tantalum nitride (P-62m), vacancy-mediated migration of potassium, substitutional on the Ta site, paired with V_Ta by optB86b-vdW on r2SCAN geometries (remark: not checked against measurements; activation energies built on it missed their lab check) → migration energy in the (001) plane 5.23 eV, upper bound on the 3D migration barrier 6.54 eV, energy of the highest solute–vacancy exchange transition state above the lowest-energy solute–vacancy pair 1.86 eV
V2N (P-31m), Ir migration by the vacancy mechanism, on V's site, paired with a vacancy of V by RPBE on r2SCAN geometries (remark: not checked against measurements; activation energies built on it missed their lab check) → migration energy in the (001) plane 2.54 eV, upper bound on the 3D migration barrier 3.19 eV, energy of the highest solute–vacancy exchange transition state above the lowest-energy solute–vacancy pair 1.93 eV
ditungsten carbide (P-31m), diffusion of interstitial rhenium by optB86b-vdW on r2SCAN geometries (remark: not checked against measurements) → migration energy in the (001) plane 0.53 eV, migration barrier in all three dimensions 1.56 eV, solution energy at the highest saddle point, relative to bulk Re 6.52 eV
molybdenum (Im-3m), vacancy-mediated migration of iridium, substitutional on the Mo site, paired with V_Mo by r2SCAN (remark: not checked against measurements) → migration barrier in all three dimensions 1.30 eV, energy of the highest solute–vacancy exchange transition state above the lowest-energy solute–vacancy pair 1.17 eV, impurity–vacancy binding energy (positive if attractive) 0.61 eV
TaSi2 (P6222), Ga migration by the vacancy mechanism, on Si's site, paired with a vacancy of Si by PBEsol on r2SCAN geometries (remark: not checked against measurements; activation energies built on it missed their lab check) → migration energy in the (001) plane 0.75 eV, upper bound on the 3D migration barrier 0.91 eV, energy of the highest solute–vacancy exchange transition state above the lowest-energy solute–vacancy pair 0.58 eV
titanium monosilicide (Pnma), vacancy-mediated migration of potassium, Si-site substitution plus Si vacancy, b < c < a cell convention by PBEsol on r2SCAN geometries (remark: not checked against measurements; an upper bound; activation energies built on it missed their lab check) → activation energy for migration in the [010] direction 2.28 eV, upper-bound migration barrier for diffusion in the (100) plane 4.26 eV, upper bound on the 3D migration barrier 4.39 eV, energy of the highest solute–vacancy exchange transition state above the lowest-energy solute–vacancy pair 2.28 eV
interstitial F diffusion along the Σ5 (310)[001] symmetric tilt boundary of CsCl-type IrAl by PBEsol (remark: not checked against measurements) → energy barrier to migration along [001] 0.60 eV, energy barrier to migration along [1-30] 3.39 eV, minimum migration barrier over directions, relative to the bulk value 0.21 eV, migration barrier in the easiest direction minus the bulk's, plus the segregation energy -3.45 eV
diffusion of the interstitial H in bulk C54 TiSi2 by PBEsol (remark: the same calculation in r2SCAN missed its lab check) → migration energy (E<sub>m</sub>) 0.44 eV
diffusion of the pair of substitutional P and a vacancy on Si sites along the Σ5 (310)[001] symmetric tilt grain boundary in fluorite CoSi2 by PBEsol (remark: not checked against measurements; a lower path may exist) → energy barrier to migration along [1-30] 2.83 eV
diffusion of the interstitial O in bulk NiSi2 by RPBE (remark: the same calculation in r2SCAN missed its lab check) → migration energy (E<sub>m</sub>) 0.84 eV
titanium (P6<sub>3</sub>/mmc), diffusion of interstitial zinc by PBEsol on r2SCAN geometries (remark: not checked against measurements; activation energies built on it missed their lab check) → migration barrier in all three dimensions 0.50 eV, diffusion barrier between interstitial sites, excluding paths that rest on a host atom's site 0.11 eV
Ta2AlC (P63/mmc), Ag migration by the vacancy mechanism, on Al's site, paired with a vacancy of Al by RPBE on r2SCAN geometries (remark: not checked against measurements; activation energies built on it missed their lab check) → migration energy in the (001) plane 0.64 eV, energy of the highest solute–vacancy exchange transition state above the lowest-energy solute–vacancy pair 0.58 eV